Calculations on Na₄Ge₂Te₅ (P1̄, no. 2) with r2SCAN+rVV10 yield a Bader partial charge averaged over Na sites of 0.85 e, a Bader partial charge averaged over Ge sites of 0.37 e and a Bader partial charge averaged over Te sites of -0.83 e.

With r2SCAN, we obtain for Sc₈Co₂In (Imm2, no. 44) a Bader partial charge averaged over Sc sites of 1.19 e, a Bader partial charge averaged over Co sites of -3.39 e and a Bader partial charge averaged over In sites of -2.72 e.

With r2SCAN, we obtain for CoNi5Zn6 (Cmmm) a Bader partial charge averaged over Co sites of -0.06 e, a Bader partial charge averaged over Ni sites of -0.24 e and a Bader partial charge averaged over Zn sites of 0.21 e.

Calculations on AuInTe (P3m1, no. 156) with r2SCAN+rVV10 yield a Bader partial charge averaged over Au sites of -0.54 e, a Bader partial charge averaged over In sites of 0.81 e and a Bader partial charge averaged over Te sites of -0.27 e.

With r2SCAN+rVV10, we obtain for SrLa₂Te₄ (Cmcm, no. 63) a Bader partial charge averaged over Sr sites of 1.52 e, a Bader partial charge averaged over La sites of 1.75 e and a Bader partial charge averaged over Te sites of -1.25 e.

Calculations on MgV4O10 (Pm) with r2SCAN+U yield a Bader partial charge averaged over Mg sites of 1.77 e, a Bader partial charge averaged over V sites of 2.28 e and a Bader partial charge averaged over O sites of -1.09 e.

With r2SCAN, we obtain for Ba₂RhPt (Amm2, no. 38) a Bader partial charge averaged over Ba sites of 1.16 e, a Bader partial charge averaged over Rh sites of -1.01 e and a Bader partial charge averaged over Pt sites of -1.31 e.

With r2SCAN, we obtain for O3-NaRhO₂ a Bader partial charge averaged over Na sites of 0.87 e, a Bader partial charge averaged over Rh sites of 1.28 e and a Bader partial charge averaged over O sites of -1.08 e.

Calculations on Fe2Te4O11 (P21/c) with r2SCAN+U yield a Bader partial charge averaged over Fe sites of 1.96 e, a Bader partial charge averaged over Te sites of 2.41 e and a Bader partial charge averaged over O sites of -1.23 e.

Calculations on Na₅TaO₅ (C2/c, no. 15) with r2SCAN yield a Bader partial charge averaged over Na sites of 0.86 e, a Bader partial charge averaged over Ta sites of 2.84 e and a Bader partial charge averaged over O sites of -1.43 e.

Calculations on Pt₃Cd (Pm3̄m, no. 221) with r2SCAN yield a Bader partial charge averaged over Pt sites of -0.26 e and a Bader partial charge averaged over Cd sites of 0.78 e.

Calculations on BiSnTe₂ (Cmcm, no. 63) with r2SCAN+rVV10 yield a Bader partial charge averaged over Bi sites of 0.47 e, a Bader partial charge averaged over Sn sites of 0.66 e and a Bader partial charge averaged over Te sites of -0.57 e.

With r2SCAN, we obtain for ZrTiCN (R3m, no. 160) a Bader partial charge averaged over Zr sites of 2.01 e, a Bader partial charge averaged over Ti sites of 1.84 e, a Bader partial charge averaged over C sites of -2.02 e and a Bader partial charge averaged over N sites of -1.83 e.

Calculations on Rb₇K₅O₆ (Amm2, no. 38) with r2SCAN+rVV10 yield a Bader partial charge averaged over Rb sites of 0.74 e, a Bader partial charge averaged over K sites of 0.76 e and a Bader partial charge averaged over O sites of -1.50 e.

With r2SCAN+rVV10, we obtain for La₄AuSeS₂ (P2/m, no. 10) a Bader partial charge averaged over La sites of 1.57 e, a Bader partial charge averaged over Au sites of -1.71 e, a Bader partial charge averaged over Se sites of -1.48 e and a Bader partial charge averaged over S sites of -1.55 e.

Calculations on Sc₃Hf₂Zn₃ (Immm, no. 71) with r2SCAN yield a Bader partial charge averaged over Sc sites of 1.42 e, a Bader partial charge averaged over Hf sites of -0.05 e and a Bader partial charge averaged over Zn sites of -1.38 e.

Calculations on BaHg₆ (Pnma, no. 62) with r2SCAN yield a Bader partial charge averaged over Ba sites of 1.37 e and a Bader partial charge averaged over Hg sites of -0.23 e.

Calculations on LaNi6Si4 (P-6m2) with r2SCAN yield a Bader partial charge averaged over La sites of 1.46 e, a Bader partial charge averaged over Ni sites of -0.31 e and a Bader partial charge averaged over Si sites of 0.10 e.

Calculations on Sr₇Au₅ (C2/m, no. 12) with r2SCAN yield a Bader partial charge averaged over Sr sites of 1.29 e and a Bader partial charge averaged over Au sites of -1.81 e.

With r2SCAN, we obtain for manganese distannide (MnSn₂) (I4/mcm, no. 140) a Bader partial charge averaged over Mn sites of 0.28 e and a Bader partial charge averaged over Sn sites of -0.14 e.

Calculations on AcIrF₇ (P2₁, no. 4) with r2SCAN yield a Bader partial charge averaged over Ac sites of 2.55 e, a Bader partial charge averaged over Ir sites of 2.22 e and a Bader partial charge averaged over F sites of -0.68 e.

With r2SCAN, we obtain for Sr₃RhTi₂O₉ (P4/mmm, no. 123) a Bader partial charge averaged over Sr sites of 1.64 e, a Bader partial charge averaged over Rh sites of 1.68 e, a Bader partial charge averaged over Ti sites of 2.33 e and a Bader partial charge averaged over O sites of -1.25 e.

With r2SCAN+rVV10, we obtain for Na₃YSc₂Te₆ (C2/m, no. 12) a Bader partial charge averaged over Na sites of 0.85 e, a Bader partial charge averaged over Y sites of 1.87 e, a Bader partial charge averaged over Sc sites of 1.72 e and a Bader partial charge averaged over Te sites of -1.31 e.

Calculations on HfPdAg (P4/nmm, no. 129) with r2SCAN yield a Bader partial charge averaged over Hf sites of 1.74 e, a Bader partial charge averaged over Pd sites of -1.07 e and a Bader partial charge averaged over Ag sites of -0.66 e.